Simulation summary

- Ir atom occupying an Ta site in amorphous Ni50Ta50, mean value over the sites sampled: DFT (r2SCAN) (remark: this method missed its lab check; a learned potential made the glass; only 2 sites gave a value; sites were chosen for an easy hop of the host's atom) vacancy-hop activation energy relative to Ta self-diffusion (migration barrier difference minus binding energy) 1.19 eV
- Ru atom occupying an Ta site in amorphous Ir45Ta55, mean value over the sites sampled: PBEsol on r²SCAN geometries (remark: the same calculation in r2SCAN missed its lab check; a learned potential made the glass; only 2 sites gave a value; sites were chosen for an easy hop of the host's atom) vacancy-hop activation energy relative to Ta self-diffusion (migration barrier difference minus binding energy) 1.15 eV
- Mo atom occupying an Ta site in amorphous Ir45Ta55, mean value over the sites sampled: PBEsol on r²SCAN geometries (remark: the same calculation in r2SCAN missed its lab check; a learned potential made the glass; only 2 sites gave a value; sites were chosen for an easy hop of the host's atom) vacancy-hop activation energy relative to Ta self-diffusion (migration barrier difference minus binding energy) 0.89 eV
- La atom occupying an Ta site in amorphous TaN, mean value over the sites sampled: PBEsol on r²SCAN geometries (remark: not checked against measurements; a learned potential made the glass; some hops differ from the host atom's; other atoms move most in some hops; some hops don't start from their lowest state; sites were chosen for an easy hop of the host's atom) vacancy-hop activation energy relative to Ta self-diffusion (migration barrier difference minus binding energy) -3.50 eV
- Ag atom occupying an Ta site in amorphous Cu50Ta50, mean value over the sites sampled: PBEsol on r²SCAN geometries (remark: the same calculation in r2SCAN missed its lab check; a learned potential made the glass; only 2 sites gave a value; sites were chosen for an easy hop of the host's atom) vacancy-hop activation energy relative to Ta self-diffusion (migration barrier difference minus binding energy) -0.21 eV